Computed values

TASK run on W_Si near the SiO₂/Si₃N₄ interface, 1.2 Å into the amorphous SiO2 from interface 2, at a site bonded to 1 N + 3 O (remark: one site in one model; the same calculation in HSE06 missed its lab check) finished: (+1/0) charge transition level above the VBM of amorphous Si₃N₄ = 1.27 eV